DFT results

1. P2Si3 [Imma]: r2SCAN meta-GGA mean effective mass m* of the heavier charge carrier 0.35 m0